Sb4Se3S3, 2D slab by SCAN (remark: doubtful: it includes the strain energy of another functional's geometry) → mixing energy relative to isostructural Sb2S3 and Sb2Se3 sheets 7.675 meV/atom